Calculated properties

With PBEsol on rescaled r2SCAN geometries, we obtain for O trapped at a vacancy of Ti in TiSi2 (Cmcm) (remark: not checked against measurements) a log10 of the vacancies per host atom needed to trap half of the O (100 °C) of -15.0, a log10 of the vacancies per host atom needed to trap half of the O (400 °C) of -8.7 and a log10 of the vacancies per host atom needed to trap half of the O (800 °C) of -5.8.